Compound & Space group & System & Method & Remark & Result & lab value \\
\hline
AlHf4N3 & P63/mmc & dilute Mg solute & r²SCAN & - & ΔH_sol(Mg on Hf site) -0.02 eV; heat of solution of magnesium on the hafnium sublattice at the solubility limit -0.02 eV; volume change per Mg atom substituting for Hf -2.9 Å3 & - \\
NdTm₃S₆ & P2₁/m & point defect Agᵢ & r2SCAN, against HSE06's band edges & 4f levels left out & distance of the deepest charge transition level from the closer band edge 0.14 eV & - \\
BeZnSi₂P₄ & I4̄ & - & r²SCAN & - & shear modulus G 67 GPa; elastic modulus (E) 164 GPa & - \\
(100)-oriented Zr₃SnN surface & Pm3̄m & - & r²SCAN & - & surface energy σ 1.1 J/m² & - \\
CaZrNi₂As₂ & P3̄m1 & - & r2SCAN+rVV10 & - & net spin moment 0.0 μB/atom & - \\
La₅Nb₂O₁₂ & C2/m & - & r²SCAN & - & net spin moment 0.0 μB/atom & - \\
Lu(SeO₃)F & P1̄ & non-spin-polarized & r²SCAN & - & volume per atom 16 Å3/atom & - \\
kotulskite (PdTe) & P63/mmc & - & r2SCAN+rVV10 & - & D_calc 9.07 g/cm³; decomposition energy ΔE_d (compound minus competing phases) 14 meV atom⁻¹; atomisation energy per atom 3.84 eV/atom; electronic density of states at the Fermi level N(E_F) 0.52 per eV per atom & density = 9.18 g/cm³ (kotulskite, nickeline type), cohesive energy = 626 kJ/mol (heats of formation) \\
(241)-oriented TaPd₁₂In₃ surface & Cmmm & - & r²SCAN & - & surface energy σ 1.5 J/m² & - \\
Li₂CeCl₆ & P3̄1m & - & r2SCAN+rVV10 & - & D_calc 2.83 g/cm³; decomposition energy ΔE_d (compound minus competing phases) 20 meV atom⁻¹; atomisation energy per atom 3.92 eV/atom & - \\
MgMnF₅ & C2/c & - & r2SCAN+rVV10 & the magnetic order is undecided & largest local moment 3.21 μB; J_s 0.00 T; energetic preference for ferromagnetism over the lowest-lying alternative ordering -1 meV per magnetic atom & - \\
calcium-ferrite-type CaCo₂O₄ & - & - & r²SCAN & - & E_f -1.9 eV/atom & - \\
(201)-oriented TiMo₂B₂ surface & P4/mbm & - & r²SCAN & on (201), with the saddle 0.55 eV below the gas & r²SCAN barrier height E_b for dissociative chemisorption of gaseous H₂O 0.00 eV & - \\
WFeP & Pnma & - & r²SCAN & - & calculated bandgap energy 0.0 eV & - \\
(105)-oriented TlAc₄Te₃ surface & I4/mmm & - & r2SCAN+rVV10 & - & surface energy σ 0.8 J/m² & - \\
Pb₁₆CuZr₁₂Ti₃O₄₈ & P1 & - & r²SCAN & the magnetic order is undecided & net spin moment 0.0 μB/atom & - \\